First-principles data

formula	space group	system	theory	result
WRhO4	Cmmm	on the lattice of WCrO4	AM05	average DOS within approximately ±0.4 eV of the Fermi level 0.260 states/eV per atom
tetragonal Cr3WSb8	P422, No. 89	-	DFT-HSE06	average DOS within approximately ±0.4 eV of the Fermi level 0.410 states/eV per atom; spin polarization near E_F 19.48 %; largest single-site spin moment (m_max) 4.154 μ_B; E_mix (ref. CrSb2 and WSb2, both I4/mcm) -40.46 meV per atom
tetragonal SrCo3O4	P4/mmm, No. 123	-	DFT-r2SCAN	average DOS within approximately ±0.4 eV of the Fermi level 0.320 states/eV per atom; spin polarization near E_F -68.83 %; largest single-site spin moment (m_max) 2.608 μ_B
orthorhombic Hf2ZrCrN2	Amm2, No. 38	-	DFT-PBEsol	average DOS within approximately ±0.4 eV of the Fermi level 0.613 states/eV per atom; spin polarization near E_F 4.51 %; maximum phonon frequency at Γ (simulation cell) 611.4 cm-1; largest single-site spin moment (m_max) 0.894 μ_B